DFT results

r2SCAN meta-GGA gives Y6MgCu2 in Immm a ρλ along the worst axis of 54.4 ×10⁻¹⁶ Ω m² and a current spin polarization of 15 %.

r2SCAN meta-GGA predicts that Zn2In2Ga3 in C2/m, #12 has a ρλ along the worst axis of 11.0 ×10⁻¹⁶ Ω m².

r2SCAN meta-GGA gives Ca5MgGa6 in Immm, #71 a ρλ along the worst axis of 35.7 ×10⁻¹⁶ Ω m².

r2SCAN meta-GGA gives CaLa3Pt8 in R3m, #160 a ρλ along the worst axis of 19.7 ×10⁻¹⁶ Ω m².

r2SCAN meta-GGA predicts that NiRuP6 in C2/m, #12 has a ρλ along the worst axis of 295 ×10⁻¹⁶ Ω m².

r2SCAN meta-GGA gives Rh5AgIn4 in P4/mmm, #123 a ρλ along the worst axis of 26.7 ×10⁻¹⁶ Ω m².

r²SCAN+rVV10 predicts that La6CSe5 in C2/m, #12 has a ρλ along the worst axis of 23.1 ×10⁻¹⁶ Ω m².

r2SCAN meta-GGA predicts that Ru5CuGa6 in Immm, #71 has a ρλ along the worst axis of 24.8 ×10⁻¹⁶ Ω m².

r2SCAN meta-GGA predicts that Co5Si in C2/m, #12 has a ρλ along the worst axis of 13.5 ×10⁻¹⁶ Ω m² and a current spin polarization of 63 %.

r²SCAN+rVV10 gives TaNi2Te3 in P21/m a ρλ along the worst axis of 277 ×10⁻¹⁶ Ω m².

r2SCAN meta-GGA gives MgHf3In4 in Pmna a ρλ along the worst axis of 34.9 ×10⁻¹⁶ Ω m².

r2SCAN meta-GGA predicts that HfTi3As2P2 in P3m1, #156 has a ρλ along the worst axis of 42.2 ×10⁻¹⁶ Ω m².

r2SCAN meta-GGA gives Ca2RhIr2 in Immm, #71 a ρλ along the worst axis of 160 ×10⁻¹⁶ Ω m².

r2SCAN meta-GGA gives RhZnGe in P4/nmm, #129 a ρλ along the worst axis of 21.2 ×10⁻¹⁶ Ω m².

r2SCAN meta-GGA predicts that V2MoPd9 in P4/mmm has a ρλ along the worst axis of 16.7 ×10⁻¹⁶ Ω m².

r2SCAN meta-GGA predicts that Ti2MnCoPt2Al2 in P-4m2, #115 has a ρλ along the worst axis of 134 ×10⁻¹⁶ Ω m².

r2SCAN meta-GGA gives W2CoRh in I4/mmm, #139 a ρλ along the worst axis of 15.7 ×10⁻¹⁶ Ω m².

r2SCAN meta-GGA predicts that Sc4RuGa3 in Pmm2 has a ρλ along the worst axis of 54.2 ×10⁻¹⁶ Ω m².

r2SCAN meta-GGA gives Fe4RhIr3 in Pmmm, #47 a ρλ along the worst axis of 55.9 ×10⁻¹⁶ Ω m².

r²SCAN+rVV10 predicts that Sn3AsTeSe in P21/m, #11 has a ρλ along the worst axis of 52.1 ×10⁻¹⁶ Ω m².

r2SCAN meta-GGA predicts that EuAgIn in Imm2 has a ρλ along the worst axis of 55.7 ×10⁻¹⁶ Ω m².

r2SCAN meta-GGA gives Co2PdPtGe2 in P4mm, #99 a ρλ along the worst axis of 51.8 ×10⁻¹⁶ Ω m².

r2SCAN meta-GGA gives Sr2MgIn in P4/mmm, #123 a ρλ along the worst axis of 39.2 ×10⁻¹⁶ Ω m².

r2SCAN meta-GGA gives Sc5Ga2Si in I4/mcm, #140 a ρλ along the worst axis of 32.2 ×10⁻¹⁶ Ω m² and a current spin polarization of 16 %.

r2SCAN meta-GGA predicts that In5Bi in C2/m, #12 has a ρλ along the worst axis of 11.8 ×10⁻¹⁶ Ω m².

r2SCAN meta-GGA gives Sr2InSnO6 in P21/c a ρλ along the worst axis of 48.8 ×10⁻¹⁶ Ω m² and a current spin polarization of -100 %.

r2SCAN meta-GGA predicts that Ca2ZrPt7P3 in I-4m2, #119 has a ρλ along the worst axis of 47.5 ×10⁻¹⁶ Ω m².

r2SCAN meta-GGA gives ErCo3B2 in P6/mmm, #191 a ρλ along the worst axis of 25.4 ×10⁻¹⁶ Ω m² and a current spin polarization of 20 %.

r2SCAN meta-GGA predicts that MnRh5Pt2 in I4/mmm, #139 has a ρλ along the worst axis of 9.44 ×10⁻¹⁶ Ω m².

r2SCAN meta-GGA gives La2Ir2CuSi3 in Amm2, #38 a ρλ along the worst axis of 29.7 ×10⁻¹⁶ Ω m².

r2SCAN meta-GGA predicts that Ag5Zn2Sn in Immm, #71 has a ρλ along the worst axis of 12.4 ×10⁻¹⁶ Ω m².

r2SCAN meta-GGA gives Pd5Pt in C2/m, #12 a ρλ along the worst axis of 7.12 ×10⁻¹⁶ Ω m² and a current spin polarization of -7 %.